Computed values

Fe incorporated on the Mg sublattice (Fe_Mg) in magnesium monoxide in P42/mnm (1-in-16 replacement) was studied in LDA, where its energy of substitution equals 4.44 eV.